[r²SCAN on HSE06 geometries] h-BN in #194, O_N-O_N complex, at the measured lattice, charge -1, spin 1/2, about C1 symmetry, nucleus: B with 3 N at 1.44 to 1.45 Å, 2.3 Å from the atom with the most spin: ¹¹B quadrupolar coupling constant CQ = 3.72 MHz, atomic spin population (Voronoi partitioning) = 0.023 electrons
[r²SCAN on HSE06 geometries] cubic diamond (C), B_C-S_C complex, charge 0, spin 1/2, about Cs symmetry, nucleus: B with 3 C at 1.55 to 1.56 Å and 1 S at 1.72 Å, part of the defect, 1.72 Å from the atom with the most spin: ¹¹B quadrupolar coupling constant CQ = 1.97 MHz, atomic spin population (Voronoi partitioning) = 0.002 electrons
[DFT-HSE06] cubic AsGa, B_Ga-Ga_As complex, charge -1, spin 1/2, about Cs symmetry, nucleus: B with 1 Ga at 2.12 Å and 3 As at 2.15 Å, part of the defect, 2.12 Å from the atom with the most spin: ¹¹B quadrupolar coupling constant CQ = -1.29 MHz, ηQ = 0.05, atomic spin population (Voronoi partitioning) = -0.003 electrons, s-orbital spin population in the atom's PAW sphere = -0.002 electrons, PAW-sphere p spin population of the atom = -0.005 electrons
[r²SCAN on HSE06 geometries] beta-N4Si3, B_Si-Ge_Si complex, charge 0, spin 1/2, about Cs symmetry, nucleus: B with 4 N at 1.58 to 1.69 Å, part of the defect, 1.69 Å from the atom with the most spin: ¹¹B quadrupolar coupling constant CQ = 0.97 MHz, atomic spin population (Voronoi partitioning) = -0.013 electrons